Simulation summary

Zr4Al3 (space group P6/mmm, no. 191), J ∥ [0001] on (11-20), single crystal, Fuchs-Sondheimer-type diffuse surfaces with p = 0 | r2SCAN + a Boltzmann size-effect model (remark: not checked against measurements; its bulk resistivity comes from a calculation that missed its lab check) | line resistivity at 295 K (5 nm CD, aspect ratio 1): 20.8 micro-ohm cm | line resistivity at 295 K (10 nm CD, aspect ratio 1): 18.0 micro-ohm cm | line resistivity at 295 K (20 nm CD, aspect ratio 1): 16.4 micro-ohm cm
dissociation of adsorbed CH3CH2O into adsorbed CH3CHO and H on W(110) | optB88-vdW//rev-vdW-DF2 (remark: the same calculation in rev-vdW-DF2 missed its lab check) | activation energy from the adsorbed reactant: 0.92 eV
elemental ruthenium (Ru) (space group P63/mmc, no. 194), freestanding 1.22 nm thick membrane with (11-20) surface orientation, made, 9 monolayers | PBEsol on rescaled r2SCAN geometries (remark: not checked against measurements) | energy per atom relative to the bulk crystal at 0 K: 0.532 eV/atom | excess energy per unit nominal surface area at 0 K: 3.88 J/m²
an adlayer of SiH on Cu(111), 0.9 nm² cell | RPBE//rev-vdW-DF2 | average formation energy per adsorbed species at 1.1 per square nanometre, relative to SiH4 and H2 in the gas phase: 0.30 eV | average formation energy per adsorbed species at 4.4 per square nanometre, relative to SiH4 and H2 in the gas phase: -0.16 eV | average formation energy per adsorbed species at 6.7 per square nanometre, relative to SiH4 and H2 in the gas phase: -0.16 eV | average formation energy per adsorbed species at 8.9 per square nanometre, relative to SiH4 and H2 in the gas phase: -0.07 eV | average formation energy per adsorbed species at 11.1 per square nanometre, relative to SiH4 and H2 in the gas phase: 0.02 eV | average formation energy per adsorbed species at 13.3 per square nanometre, relative to SiH4 and H2 in the gas phase: 0.17 eV